First-principles data

crystal & space group & case & functional & remark & highest zone-center phonon [cm-1] \\
\hline
Ta-Cu-Ga compound Ta4CuGa & I422, tetragonal & - & PET-OMat-S (machine-learned potential) & without LO-TO splitting & 277 \\
Cs2NaMoF6 (cesium sodium molybdenum fluoride) & Fm-3m, cubic & - & Hartree-Fock & without LO-TO splitting & 507 \\
Mg2BeS3 & Cc & +1.5% shear strain between [010] and [001] & DFT (r2SCAN) & without LO-TO splitting & 507 \\
Ca2LaTaO6 (calcium lanthanum tantalum oxide) & R-3, rhombohedral & (0001) plane strained biaxially by -0.8% & DFT (r2SCAN) & without LO-TO splitting & 773 \\
InSbS4 & C2/m, monoclinic & - & PET-OMAD-S (machine-learned potential) & without LO-TO splitting & 332 \\
Li2LaBiTe4 (lithium lanthanum bismuth telluride) & P2/m, monoclinic & - & DFT (r2SCAN) & without LO-TO splitting & 196 \\
K2LiNbO4 (potassium lithium niobium oxide) & I-4, tetragonal & - & DFT (PBEsol) & without LO-TO splitting & 810 \\
Pb-Sn compound PbSn & R-3m, rhombohedral & - & DFT (LDA) & without LO-TO splitting & 170 \\
LiNbO2 & P63/mmc & -1% biaxial strain in the (10-10) plane & hybrid DFT (HSE06) & without LO-TO splitting & 743 \\
KCsAl2Si2 & P4mm & - & MACE-MPA-0 (machine-learned potential) & without LO-TO splitting & 301 \\
Cr3Si-type V3As & - & - & hybrid DFT (HSE06) & without LO-TO splitting & 299 \\
ordered AlAs0.4Sb0.6 & R-3m, rhombohedral & - & PET-OMAD-S (machine-learned potential) & without LO-TO splitting & 274 \\